Relaxed structures from a DFT study of the etch step *IrCl2 + *Cl → IrCl3(g) (the Ir is an adatom, and takes Cl from the terrace) on Ir(111) with 1.0 Cl per nm² on its terrace

They can include metastable forms and reference structures, such as a clean host or a free molecule. Learned potentials proposed many of the starting structures, and made any amorphous part.

A molecule (3 Cl and 1 Ir atoms, net moment 2 μB), relaxed in r2SCAN+rVV10:
4
pbc="F F F"
Ir 0.155 0.242 -0.04
Cl 2.211 -0.474 -0.058
Cl -1.356 1.804 -0.158
Cl -1.01 -1.571 0.255
